Calculated properties

the NiSi3As(0001) surface in P3m1 (spin-restricted) was studied in r²SCAN, where its surface energy σ equals 0.05 J m-2.
Within PBE, the ordered Ba0.5Ca0.5Rh2(100) surface in F-43m is found to have a surface energy σ of 1.00 J m-2.
the HfIrSn(10-10) surface in P-62m was studied in r²SCAN, where its surface energy σ equals 1.70 J m-2.
the LuZrTe(001) surface in P4/nmm was studied in r²SCAN+rVV10, where its surface energy σ equals 1.52 J m-2.
The (001) surface of Cu3Te2 in P4/nmm was studied in r²SCAN, where its surface energy σ equals 0.07 J m-2.
Within r²SCAN+rVV10, the Ba3TiTe5(110) surface in Imm2 is found to have a surface energy σ of 0.55 J m-2.
Within PBE, the LaAl3Ge(102) surface in P4/mmm is found to have a surface energy σ of 0.76 J m-2.
Within r²SCAN, the LuSc3N4(01-18) surface in R-3m is found to have a surface energy σ of 1.32 J m-2.